Calculated properties

r²SCAN+rVV10 run on CuScSn (P63mc) finished: enthalpy of formation = -0.61 eV/atom
r²SCAN run on Cu4Li3 (R3) finished: V/N = 12.3 A^3/atom
r²SCAN+rVV10 run on AgMnO4V (Pnma) finished: enthalpy of formation = -1.98 eV/atom
r²SCAN run on CdLi2S4Sn (Pmn21) finished: CBM effective mass = 0.30 m₀
r²SCAN run on Ca6O8Ru (Fm-3m) finished: crystal density = 3.72 g/cm³, energy relative to competing phases = 10 meV/atom, cohesive energy Ec = 5.60 eV/atom
r²SCAN+rVV10 run on Se4Sn2Zr (Pbam) finished: shear modulus = 12 GPa, modulus of elasticity = 30 GPa
r²SCANh run on N3Ti4Zn (P63/mmc) finished: V/N = 11.1 A^3/atom
r²SCAN+rVV10 run on AlMo4V5 (P4/mmm) finished: total magnetic moment per atom = 0.00 μB per atom